ScAl₃O₆ [R3, #146] | DFT (r2SCAN) | effective mass of electrons: 2.58 m₀
PrCo3Si2 [Imma] | DFT (PBE) | heat of formation: -0.6 eV per atom
Ag₂CrO₄ [Cmcm, #63] | DFT (PBEsol) | mass density: 5.853 g/cm3 | average nearest-neighbor distance ⟨d_NN⟩: 1.824 Å | length of lattice vector a: 5.994 Å | unit-cell edge length b: 9.139 Å | lattice constant c: 6.872 Å | average distance from the Ag site to its first coordination shell: 2.375 Å; vs measured: Ag2CrO4 (Pnma): density = 5.625 g/cm³ (298 K)
GeTiO₄ [Cmmm, #65], on the lattice of GeSiO4 | DFT (PBEsol) (remark: without LO-TO splitting) | maximum zone-center phonon frequency (no LO-TO splitting): 988 1/cm